Calculations on N(CH3)4⁺-assisted Ge–Si cleavage by aqueous OH⁻ in the GeH(SiH3)(OH)-SiH3 model of SiGe (adduct-free direct pathway, 1 M etchant as a preformed complex, 3 added explicit waters) with LC-ωPBE-D3(BJ)/SMD//B3LYP-D4 (remark: this method missed its lab check; the change with temperature is unreliable; ωB97M-V's barriers for Ge and SiGe are far above those from measured etch rates) yield a log10 of the pseudo-first-order Eyring rate constant per bond in s⁻¹ at 80 °C and 1 mol/L preassociated etchant of -2.8.